{"formula": "V3CoNi2Si3(11-20) slab", "sg": "P3m1", "case": "7.4-Å-thick slab", "xc": "HSE06", "remark": "doubtful: it includes the strain energy of another functional's geometry", "E_surf [J/m2]": 1.69}
{"formula": "Ta2WC3", "sg": "I4/mmm", "xc": "HSE03", "D(E) averaged from about 0.2 eV below to about 0.2 eV above EF [states/eV per atom]": 0.334}
{"formula": "Na2MnSnSe4", "sg": "P-4", "case": "Cu(i)^× defect, 32-atom supercell", "xc": "r2SCAN+rVV10", "remark": "doubtful", "total magnetic moment per cell [μB]": 0.333, "max. atomic spin moment ms [μB]": 4.384}
{"formula": "NaCl-type NdN(110) slab", "case": "3.5-Å-thick slab", "xc": "HSEsol", "max. atomic spin moment ms [μB]": 2.847}
{"formula": "P2S7", "sg": "P-1", "xc": "GW (G₀W₀@r2SCAN)", "computed maximum gap around the Fermi energy [eV]": 3.577, "computed gap between the highest occupied and lowest unoccupied levels [eV]": 3.577}
{"formula": "TiMoSiC3", "sg": "P3m1", "xc": "PBEsol", "D(E) averaged from about 0.4 eV below to about 0.4 eV above EF [states/eV per atom]": 0.235}
{"formula": "V5RhSi2", "sg": "P-4m2", "case": "neutral V vacancy (site 1 of 2), 32-atom cell, from the pure elements", "xc": "r2SCAN", "energy of formation [eV]": 2.41}
{"formula": "ScS(11-20) slab", "sg": "P6_3/mmc", "case": "5.4-Å-thick slab", "xc": "PET-MAD-S 1.6 (machine-learned potential)", "E_surf [J/m2]": 1.25}
{"formula": "Hf5C3Sn2", "sg": "P-1", "xc": "OFR2", "D(E) averaged from about 0.4 eV below to about 0.4 eV above EF [states/eV per atom]": 0.278}
{"formula": "Hf2N", "sg": "P-3m1", "xc": "r2SCAN", "volume [Å³/atom]": 15.5}
{"formula": "Cu2MoSe4", "sg": "P-42m", "case": "nanosheet, 2-layer", "xc": "r2SCAN+rVV10", "computed E_gap [eV]": 1.05}
{"formula": "Ca2Pd6Sb(100) slab", "sg": "C2/m", "case": "14.2-Å-thick slab", "xc": "PBEsol", "vacuum work function [eV]": 3.95}
{"formula": "V8W5", "sg": "R-3m", "xc": "r2SCAN", "D(E) averaged from about 0.4 eV below to about 0.4 eV above EF [states/eV per atom]": 0.811}
{"formula": "Pd2P", "sg": "P31m", "case": "V(Pd)^× defect (4-fold site), supercell size: 27 atoms, chemical potential limit: P-rich", "xc": "rMS-RPBEl", "remark": "doubtful: it includes the strain energy of another functional's geometry", "energy of formation [eV]": 0.08}
{"formula": "TlInF3(100) slab", "sg": "I4/mmm", "case": "8.6-Å-thick slab", "xc": "HISS", "E_vac − E_CBM [eV]": 2.56}
{"formula": "Cu2SiSe3", "sg": "Cmc2_1", "xc": "PBEsol", "volume [Å³/atom]": 20.4}
{"formula": "Sc2Co2Si", "sg": "Immm", "xc": "PBEsol", "bulk modulus K [GPa]": 141}
{"formula": "CaYPd4Al2", "sg": "P-6m2", "case": "(11-20) surface, 6.5 Å film", "xc": "r2SCAN", "E_surf [J/m2]": 1.29}
{"formula": "ordered CuTe0.5Se1.5(010) slab", "sg": "Cc", "case": "5.7-Å-thick slab", "xc": "PBEsol", "E_vac − E_CBM [eV]": 4.53}
{"formula": "Y2SiS(110) slab", "sg": "I4_1/amd", "case": "9.9-Å-thick slab", "xc": "SevenNet-0 (machine-learned potential)", "E_surf [J/m2]": 1.27}
{"formula": "AgZn2GaS4", "sg": "I-42m", "case": "(100) surface, 5.5 Å film", "xc": "HISS", "computed direct band gap [eV]": 3.131}
{"formula": "Sc6TaO12(11-20) slab", "sg": "R-3", "case": "9.2-Å-thick slab", "xc": "PBEsol", "remark": "doubtful: the cells may differ in a second way, such as a distortion that only some of them made, so their differences needn't come from the stated change", "E_surf [J/m2]": 1.07}
{"formula": "Y2PtZn5", "sg": "P2_1/m", "case": "Au(Zn) defect (9-fold site), 1 of 20 replaced", "xc": "vdW-DF3-opt1", "remark": "doubtful: it includes the strain energy of another functional's geometry", "substitution energy [eV]": -0.34}
{"formula": "ordered Hf0.75Ti0.25Se2", "sg": "P2/m", "xc": "r2SCAN+D3(BJ)-ATM", "D(E) averaged from about 0.4 eV below to about 0.4 eV above EF [states/eV per atom]": 0.104}
{"formula": "PdNiAuIn2(11-20) slab", "sg": "P3m1", "case": "8.7-Å-thick slab", "xc": "BLYP", "computed E_gap [eV]": 0.00}
{"formula": "NaLiTeF6", "sg": "P312", "xc": "WC", "remark": "doubtful: the cell is unstable against strain in DFT", "C44 [GPa]": 15.88, "Voigt-Reuss-Hill Poisson ratio ν_VRH": 0.316, "speed of sound (longitudinal, polycrystalline) [km/s]": 3.892, "vt (polycrystal) [km/s]": 2.018, "Debye characteristic temperature from elastic data [K]": 280.6}
{"formula": "ZrTiN", "sg": "Pmmn", "xc": "r2SCAN+SOC", "formation energy [eV atom⁻¹]": -1.36}
{"formula": "MoRu2Co(11-20) slab", "sg": "P-6m2", "case": "6.7-Å-thick slab", "xc": "WC", "D(E) averaged from about 0.2 eV below to about 0.2 eV above EF [states/eV per atom]": 1.185, "spin polarization around the Fermi energy [%]": -23.43, "max. atomic spin moment ms [μB]": 1.833}
{"formula": "AgCo2NiF8", "sg": "Cmmm", "case": "(010) surface, 10.2 Å film", "xc": "r2SCAN", "remark": "not the ground state", "E_surf [J/m2]": 0.36}
{"formula": "Rh2CoAl(110) slab", "sg": "Fm-3m", "case": "6.3-Å-thick slab", "xc": "rMS-RPBEl", "vacuum work function [eV]": 4.61}
{"formula": "La2Pd3InSn4", "sg": "P-4m2", "case": "In(i)^× defect, 30-atom supercell", "xc": "r2SCAN", "maximum atomic displacement in the host lattice [Å]": 1.357}
{"formula": "B2 HfRu(110) slab", "sg": "Pm-3m", "case": "13.6-Å-thick slab", "xc": "r2SCAN", "D(E) averaged from about 0.2 eV below to about 0.2 eV above EF [states/eV per atom]": 0.496}